crystal, symmetry, system, theory, remark, ionization energy [eV]
BiInSe2(11-20) surface, R3m, 8.4 Å film, optB86b-vdW, -, 4.83
HgZn2S2Se, R3m, "(11-20) surface, 7.9 Å film", HISS, -, 6.53
Th2N2Se(11-20) surface, P-3m1, 8.0 Å film, mBEEF, -, 4.30
Sc4GeO8(100) surface, C2/m, 10.1 Å film, r2SCAN+D3(BJ)-ATM, -, 8.60
TiHf2S5Se, Cm, "free-standing 2D crystal, 3 layers", rVV10, -, 6.11
Ti5Se4, I4/m, "(001) surface, 3.4 Å film", LDA, -, 3.91
IrF4(100) surface, Fdd2, 7.0 Å film, PBEsol, -, 7.35
Sc2S3, -, free-standing 2D crystal, HSE06, -, 7.78
BiInCs2I6(10-10) surface, R-3, 7.7 Å film, LDA, -, 5.76
IrCaO4(010) surface, P21/c, 5.1 Å film, HSE12s, -, 6.92
IrKS2(11-20) surface, P-3m1, 11.0 Å film, HSE12+SOC, -, 4.02
Al2InP2Sb(010) surface, Imm2, 12.4 Å film, PBEsol+D3(BJ), -, 4.39
Sn3Hf2Se10, C2/m, "free-standing 2D crystal, 1 layer", r2SCAN+D3(BJ), -, 6.19
PbLi2Na2Sb2, -, "(10-11)-cut slab, about 8 Å thick (on the ordered crystal's own axes), with Ag for the outermost Li", HSEsol, -, 4.13
CaO3, -, "(010)-cut slab, about 9 Å thick, with S for the outermost O", PBEsol, -, 6.04
HgCd2Te3, -, "(010)-cut slab, about 14 Å thick ({110} on the underlying cubic axes), with Se for the outermost Te", LDA, -, 5.40
Sc2Te3(010) surface, P21/m, 8.1 Å film, HSE12s, -, 5.92
HfO2, C2/m, "(100) surface, 10.3 Å film", OFR2, -, 6.98
Ag2HgGeSeTe3, Cm, "(010) surface, 8.9 Å film", PBEsol, -, 5.20
Ti3Ca2O8(110) surface, C2/m, 10.4 Å film, PBEsol, -, 6.08
Sb2SeTe2, P21/m, "free-standing 2D crystal, 1 layer", r2SCAN+D3(BJ), -, 5.29
arsenopyrite-type RhP2(100) surface, -, 10.6 Å film, rev-vdW-DF2, -, 5.46
Zr6PS9Te2, -, "free-standing 2D crystal, far pair", r²SCAN, doubtful, 5.98
LuCa2SbO6(11-20) surface, R-3, 11.4 Å film, PBEsol+D3, -, 5.56